Simulation summary

With HSE06 on r2SCAN+rVV10 geometries, we obtain for a rutile (100) TiO2/HfO2 SL (P2 phase, 3/3 stacking of cation planes, no applied stress) (remark: not checked against measurements) a computed band gap of 3.8 eV.

Calculations on the reaction C6H6* → cyclo[CCHCHCHCHCH]* + H* on Ni(111) with r2SCAN+rVV10//rev-vdW-DF2 (remark: the same calculation in rev-vdW-DF2 missed its lab check) yield an activation barrier from the adsorbed reactant of 1.21 eV and an energy of the transition state relative to the gas-phase reactant of -0.67 eV.

Calculations on interstitial O in alpha-Al2O3 in R-3c (charge +1, spin 1/2, about C1 symmetry, nucleus: O with 4 Al at 1.87 to 1.99 Å, 2.34 Å from the atom with the most spin) with HSE06 yield a principal ¹⁷O hyperfine value (smallest in size) of -0.11 MHz, a principal ¹⁷O hyperfine value (middle in size) of -0.17 MHz, a principal ¹⁷O hyperfine value (largest in size) of -20.8 MHz and a core-polarization part of the isotropic ¹⁷O hyperfine coupling of 5.37 MHz.

Calculations on tetragonal (P42/nmc) HfO2 with Ga on 12.5% of the cation sites and Nb on 12.5% of the cation sites (stress-free, one quasi-random Hf24Ga4Nb4O64 cell) with r2SCAN+rVV10 (remark: the tetragonal cell is distorted, and is tetragonal only on average) yield an effective coordination number of Ga of 4.5, a mean bond length of Ga of 1.910 Å, an effective coordination number of Hf of 6.3, a mean bond length of Hf of 2.112 Å, an effective coordination number of Nb of 5.3 and a mean bond length of Nb of 1.977 Å.

With r2SCAN+rVV10, we obtain for WOCl4 adsorbed on amorphous Si3N4 with 4.3 NH2 and 4.3 NH per nm² (1.16 nm² cell) (remark: includes a surface proton's move; one patch of a glass that a learned potential made; the slab has a lower form) a shortest distance from the molecule's W to the surface's N of 1.96 Å, a shortest distance from the molecule's Cl to the surface's H of 2.08 Å, an elongation of the molecule's most stretched W-Cl bond on adsorption of 17 % and a net Bader charge of the adsorbed molecule of -0.49 e.

Calculations on the gas-phase ion-pair formation e⁻ + Si(NH2)(NMe2)3 → Si(NH2)(NMe2)2⁺ + NMe2⁻ + e⁻ with ωB97M-V//ωB97X-D3(BJ) (remark: not checked against measurements) yield a thermochemical threshold energy at 0 K of 8.74 eV.

Calculations on the aqueous cleavage of the Si-O bond of Si(OH)-O at a bridgehead of the cage Si(OSiH2O)3SiH (a cluster model of SiO2) by H3PO4 (3 further explicit waters, etchant at 1 mol/L, associative path) with LC-ωPBE-D3(BJ)/SMD//B3LYP-D4 (remark: this method missed its lab check) yield a Gibbs energy barrier at 25 °C (largest rise from the reactants or any minimum reached first) of 66.5 kJ/mol and a log10 of the Eyring rate per bond in s⁻¹ (25 °C, 1 mol/L of etchant) of 1.1.

Calculations on the first transition state in the aqueous cleavage of the Si-H bond of SiH(SiH3)2-H (a cluster model of silicon) by OH⁻ (1 further explicit water, etchant at 1 mol/L, associative path; at this point: Si-O forms) with B3LYP-D4/C-PCM yield a Si-H distance (bond to the leaving group) of 1.517 Å, a magnitude of the imaginary frequency of 36 cm-1, a Si-O distance (forming bond) of 2.519 Å and an angle between the forming bond and the bond to the leaving group of 178 degrees.

With harmonic transition-state theory on RPBE//rev-vdW-DF2, we obtain for CH2* → CH* + H* on Mo(321) a log10 of the forward rate constant in s⁻¹ (200 °C) of 8.7, a log10 of the forward rate constant in s⁻¹ (300 °C) of 9.4, a log10 of the forward rate constant in s⁻¹ (400 °C) of 9.9 and a log10 of the backward rate constant in s⁻¹ (300 °C, per site at unit coverages) of 3.8.

Calculations on the gas-phase addition reaction of MoO2F2 with Si2H6 giving MoO(SiH3O)(SiH3)F2 with PW6B95-D3(BJ)//ωB97X-D3(BJ) (remark: not checked against measurements) yield an activation enthalpy at 298 K (from separated reactants, singlet path) of 100.3 kJ/mol.

With rev-vdW-DF2, we obtain for BO on Ru(0001) a net Bader charge on the adsorbate of -0.38 e, a work function change on adsorption (one adsorbate per 1.02 nm²) of 0.27 eV and a highest harmonic wavenumber of the adsorbate of 1515 cm-1.

Calculations on polar orthorhombic (Pca21) ZrO2 with Ti on 12.5% of the cation sites ((111) film at +2% biaxial strain, one quasi-random Zr28Ti4O64 cell, single domain, axis 1 the long one and 3 along the polarization as counted from fluorite) with PBEsol (remark: not checked against measurements) yield an elastic constant C44 of 68 GPa, an elastic constant C55 of 23 GPa and an elastic constant C66 of 80 GPa.

Calculations on an N atom (in C8H24N4Ta; bonded to 2 C and Ta, and to Ga of the surface) of the adsorbed product of the step Ta(NMe2)5 → Ta(NMe2)4* + NMe2* on pristine am-InGaZnO4 surface (adsorption density 0.86 nm⁻²) with HSE06 ΔSCF on r2SCAN+rVV10 geometries (remark: not checked against measurements; one small patch, and a learned potential made the glass; the product may have lower forms) yield a core-level N 1s binding-energy shift (relative to N bonded to 2 C and Ta in gaseous Ta(NMe2)5, the mean over its unlike such atoms) of 1.55 eV.

Calculations on the reaction CuCl* → Cu* + Cl* on Al-terminated θ-CuAl2(001) precovered with 15.7 Al per nm² (1.46 nm² surface supercell) with rev-vdW-DF2 (remark: the surface itself rearranges) yield a Cu-Cl distance in the transition state (breaking bond) of 2.92 Å, a magnitude of the transition state's imaginary frequency (rigid slab) of 42 cm-1, a net Bader charge on the adsorbate in the transition state of -2.24 e and a zero-point correction to the forward barrier of 0.00 eV.

Calculations on the reaction [C5H13O2Si]* + Ru(tmm)(CO)3 → [C5H13O2Si]Ru(tmm)(CO)2* + CO (Ru(tmm)(CO)3 = tricarbonyl(trimethylenemethane)ruthenium) at a full inhibitor layer of trimethoxy(propyl)silane (bound by Si(nPr)(OMe)3 + H* → SiC5H13O2* + CH4O; 2.3 per nm²), less one molecule per cell, on hydroxylated monoclinic ZrO2(-111) with 4.5 bridging OH nm⁻² (cell footprint 1.33 nm², gas pressure set to 10 Pa) with transition-state theory on rev-vdW-DF2//r2SCAN+rVV10 (remark: not checked against measurements; from a constrained structure, not a true saddle; with estimated vibrations) yield a log10 of the rate constant of the reaction from the adsorbed state in s⁻¹ (250 °C) of -22.5.

With rev-vdW-DF2, we obtain for Rh(cyclo[CH2CH2CHCHCH2CHCHCH])(EtCp) adsorbed on Rh(211) (remark: this method missed its lab check; some starts fell apart, so it may be short-lived) a formation energy (against Rh(s), CH4(g) and H2(g)) of 11.29 eV.

Calculations on a pair of neutral He and Xe atoms in vacuum (lowest-energy state found, with respect to the isolated atoms) with scalar-relativistic CCSD(T) (remark: the same calculation in r2SCAN missed its lab check on noble gases' repulsion below 80 eV) yield an interaction energy (2.8 Å apart) of 0.089 eV, an interaction energy (3 Å apart) of 0.036 eV and an interaction energy (3.25 Å apart) of 0.008 eV.

Calculations on the reaction Al(CH3CH(CH2)CH3)2(Cp)* → Al(CH3CH(CH2)CH3)2* + (Cp)* on Al-terminated Al3Ti(110) with rev-vdW-DF2 yield a Al-C distance in the transition state (breaking bond) of 2.38 Å, a magnitude of the transition state's imaginary frequency (rigid slab) of 63 cm-1, a net Bader charge on the adsorbate in the transition state of -0.56 e and a zero-point correction to the forward barrier of -0.07 eV.

With LDA, we obtain for wurtzite AlN with B on 4.17% of the cation sites ((0001) film at -2% biaxial strain, one quasi-random Al46B2N48 cell, single domain) (remark: the same calculation in r2SCAN+rVV10 missed its lab check) a piezoelectric constant d33,f of a clamped film (along its normal) of 2.83 pm/V.

With HSE06, we obtain for B on Si's site next to P on Si's site in alpha-quartz SiO2 in P3221 (charge +1, spin 1/2, about C1 symmetry, nucleus: O with 1 B at 1.47 Å and 1 Si at 1.67 Å, with the most spin) an isotropic ¹⁷O hyperfine coupling a of -42.8 MHz, an axial ¹⁷O hyperfine coupling b (A∥ = a + 2b) of -78.9 MHz, a quadrupole coupling eQVzz/h of ¹⁷O of 8.84 MHz, a field-gradient asymmetry η of 0.51, a net spin on the atom (in its Voronoi cell) of 0.480 electrons and a net s spin on the atom (in its PAW sphere) of 0.009 electrons.

With optB88-vdW//r2SCAN+rVV10, we obtain for the reaction O-[C5H13O2Si]* + HfCl4 → O-HfCl3* + [C5H13O2Si]Cl* at a full inhibitor layer of trimethoxy(propyl)silane (bound by Si(nPr)(OMe)3 + H* → SiC5H13O2* + CH4O; 2.0 per nm²) on amorphous TiO2 with 4.1 OH per nm² (1.46 nm² cell) (remark: not checked against measurements; one patch of a glass that a learned potential made) a reaction energy (from the separated reactants to the adsorbed products) of -0.72 eV.

Calculations on a He interstitial in cubic iridium in Fm-3m (p(He) = 1 bar, compound formation neglected) with r2SCAN+rVV10 on rescaled r2SCAN geometries (remark: not checked against measurements) yield a log10 of the solubility in He atoms per host atom (100 °C) of -96.2, a log10 of the solubility in He atoms per host atom (400 °C) of -55.5 and a log10 of the solubility in He atoms per host atom (800 °C) of -36.7.

Calculations on the reaction SnH3* → SnH* + H2(g) (elimination from an adsorbed fragment; the group's H leaves with one of its own H atoms) at the two atoms of one dimer (Ge-SnH3 and Ge-H) on otherwise H-covered Si(001)-2×1 (2.36 nm² cell) with ωB97M-V//r2SCAN+rVV10 with a CCSD(T) cluster correction (remark: not checked against measurements; the surface rearranged as it relaxed) yield a reaction energy (to the separated products) of 0.67 eV, a reaction energy (to the adsorbed products, before desorption) of 0.54 eV and a desorption energy of the gaseous product of 0.14 eV.

Calculations on MoO(NH2)(OH)* → MoO(NH2)* + OH* on the Mo/N-terminated β-Mo2N(001) surface with optB88-vdW//rev-vdW-DF2 (remark: the same calculation in rev-vdW-DF2 missed its lab check) yield an activation barrier from the adsorbed reactant of 0.39 eV.